With ωB97M-V/SMD//B3LYP-D4 with no outer waters, we obtain for aqueous [Ru(NH3)4(OH)(H2O)]²⁺ (octahedral, doublet) a lowest Wiberg bond order from Ru to ammonia of 0.36, a highest Wiberg bond order from Ru to ammonia of 0.47, a Wiberg index W_Ru–OH of 0.70 and a Wiberg bond index (WBI) of the Ru–water bond of 0.26.
Calculations on aqueous [Ru(NH3)6]²⁺ (octahedral, singlet) with ωB97M-V/SMD//B3LYP-D4 with no outer waters yield a lowest Wiberg bond order from Ru to ammonia of 0.35 and a highest Wiberg bond order from Ru to ammonia of 0.36.